Simulation summary

r²SCAN+rVV10 gives Pt2 Se22 Sn12 Ta5 (P1, No. 1) (treated as non-magnetic) a formation enthalpy of -0.6 eV atom⁻¹. DFT-r2SCAN predicts that Bi2Mo3O12 (Pbcn) has an electron self-trapping energy of 0.79 eV, an electron polaron level below the CBM of 2.01 eV and an electron self-trapping energy at a metal or metalloid site of 0.79 eV.